(CH3)2AlCl adsorbed on Si(100)-(2×1) with each dimer atom bonded to a single F, coverage 0.85 per nm², intact / r²SCAN+rVV10 (remark: not checked against measurements; at best metastable, as a reacted form is lower in r2SCAN+rVV10) / adsorption energy referenced to ½ [Me2AlCl]2 -0.20 eV
AlMe2Cl adsorbed on β-Si3N4(0001) with 6.0 Si-H and 6.0 NH per nm², coverage 0.67 per nm², intact / r²SCAN+rVV10 (remark: not checked against measurements) / adsorption energy referenced to ½ [Me2AlCl]2 -0.42 eV
one He atom on free-standing graphene with a divacancy whose 4 rim atoms are replaced by O / rev-vdW-DF2 on r²SCAN+rVV10 geometries (remark: r2SCAN+rVV10 missed its lab check on the few such cases measured) / energy of physisorption (negative if energetically favourable) -0.028 eV
AlMe2Cl adsorbed on chlorinated α-Al2O3(0001), with 5.1 terminal Cl and 5.1 bridging OH per nm², coverage 0.73 per nm², intact / r²SCAN+rVV10 (remark: not checked against measurements) / adsorption energy referenced to ½ [Me2AlCl]2 -0.08 eV
AlMe3 adsorbed on fluorinated β-Ga2O3(010), with 2.9 terminal F and 8.7 bridging F per nm², coverage 0.73 per nm², intact / rev-vdW-DF2//r²SCAN+rVV10 (remark: not checked against measurements; partly dissociated, with a bond stretched by over 18%; the surface is metastable, as it has a lower form; at best metastable, as a reacted form is lower in r2SCAN+rVV10) / E_ads (vs. ½ Al2Me6) -1.43 eV
AlCl₃ on NH₂/H-terminated GaN(101̄0), one NH₂ per top Ga and one H per top N, coverage 1.01 per nm², intact / HSE06-D3//r²SCAN+rVV10 (remark: not checked against measurements) / adsorption energy relative to ½ Al₂Cl₆ -2.29 eV
AlMe3 adsorbed on hydroxylated MgO(111), with 13.1 bridging OH per nm², coverage 1.09 per nm², intact / RPBE-D3//r²SCAN+rVV10 (remark: not checked against measurements) / E_ads (vs. ½ Al2Me6) -1.29 eV
AlCl₃ adsorbed on an α-cristobalite SiO₂(101) slab carrying 4.9 Cl per nm², coverage 0.61 per nm², intact / ωB97M-V//r²SCAN+rVV10 (remark: not checked against measurements) / adsorption energy relative to ½ Al₂Cl₆ 0.04 eV
one Ne atom on defective freestanding ML h-BN (single V_B) / rev-vdW-DF2 on r²SCAN+rVV10 geometries (remark: r2SCAN+rVV10 missed its lab check on the few such cases measured) / energy of physisorption (negative if energetically favourable) -0.039 eV
clean GaAs(111)B-2×2, reaction InCH3(g) → InCH3* (adsorption of a growth species), 1.66 nm² cell / RPBE//r²SCAN+rVV10 (remark: not checked against measurements; a bond of the slab itself opens) / adsorbate binding energy Eb (negative if bound) -0.83 eV
one NH3 molecule on free-standing monolayer h-BN with a triangular nine-atom hole (six B and three N) whose 9 rim atoms each carry one H / r²SCAN+rVV10 (remark: r2SCAN+rVV10 missed its lab check on the few such cases measured) / energy of physisorption (negative if energetically favourable) -0.430 eV / Ea for membrane permeation (from the physisorbed state) 0.20 eV
hydrogen-terminated AlN(0001) surface, reaction GaCl(g) → GaCl* (adsorption of a growth species), H on three top atoms in four, 1.00 nm² cell / rev-vdW-DF2//r²SCAN+rVV10 (remark: not checked against measurements; includes a rearrangement of the surface; other bonds change too) / adsorbate binding energy Eb (negative if bound) -2.38 eV
AlMe2Cl adsorbed on 4H-SiC(000-1), with one H on each top C atom, coverage 1.02 per nm², intact / r²SCAN+rVV10 (remark: not checked against measurements) / adsorption energy referenced to ½ [Me2AlCl]2 0.28 eV
atomic C on the Mo(110) surface, 1.8 C atoms/nm², most stable site / RPBE on rescaled rev-vdW-DF2 geometries (remark: the same calculation in rev-vdW-DF2 missed its lab check on pure metals) / C adatom binding energy (gas reference: CH₄ − 2 H₂, exothermic negative) 1.37 eV
one CH4 molecule on free-standing pristine graphene / HSE06-D3(BJ) on r²SCAN+rVV10 geometries (remark: r2SCAN+rVV10 missed its lab check on the few such cases measured) / energy of physisorption (negative if energetically favourable) -0.144 eV
AlCl₃ on the (0001) surface of θ-TaN with a full NH layer in the positions of the next N, coverage 1.12 per nm², intact / rev-vdW-DF2 (remark: not checked against measurements; an idealized termination; a bond of the surface opens) / adsorption energy relative to ½ Al₂Cl₆ -1.17 eV
AlCl3 adsorbed on bare monoclinic ZrO2(-111), coverage 0.75 per nm², intact / r²SCAN+rVV10 (remark: not checked against measurements; at best metastable, as a reacted form is lower in r2SCAN+rVV10) / adsorption energy relative to ½ Al₂Cl₆ -2.79 eV
clean InN(10-10), reaction GaCH3(g) → GaCH3* (adsorption of a growth species), 1.61 nm² cell / HSE06-D3(BJ)//r²SCAN+rVV10 (remark: not checked against measurements) / adsorbate binding energy Eb (negative if bound) -3.02 eV
AlMe3 adsorbed on hydroxylated monoclinic HfO2(001), with 7.6 bridging OH per nm², coverage 0.95 per nm², intact / HSE06-D3//r²SCAN+rVV10 (remark: not checked against measurements) / E_ads (vs. ½ Al2Me6) -1.38 eV
AlMe2Cl adsorbed on fluorinated anatase TiO2(001), with 4.7 terminal F per nm², coverage 0.78 per nm², intact / RPBE-D3//r²SCAN+rVV10 (remark: not checked against measurements; the real surface's reconstruction is left out) / adsorption energy referenced to ½ [Me2AlCl]2 -0.58 eV
atomic C on the Si-terminated TaSi2(10-12) surface, 1.0 C atoms/nm², most stable site / rev-vdW-DF2 (remark: this method missed its lab check on pure metals) / C adatom binding energy (gas reference: CH₄ − 2 H₂, exothermic negative) 1.87 eV
one He atom on free-standing monolayer h-BN with a single B vacancy / RPBE-D3(0) on r²SCAN+rVV10 geometries (remark: r2SCAN+rVV10 missed its lab check on the few such cases measured) / energy of physisorption (negative if energetically favourable) -0.029 eV
atomic F on the Al-terminated γ-TiAl(110) surface, indices of the four-atom cell, 1.5 F atoms/nm², most stable site / r²SCAN+rVV10 on rescaled rev-vdW-DF2 geometries (remark: the same calculation in rev-vdW-DF2 missed its lab check on pure metals; the slab may have a lower magnetic state) / adsorption energy (F taken from gaseous HF minus ½ H2, negative if exothermic) -1.61 eV
BH₃ adsorbed on the clean NiAl(110) surface, coverage 1.08 per nm², intact / r²SCAN+rVV10 (remark: this method missed its lab check) / adsorption energy relative to ½ B₂H₆ -0.78 eV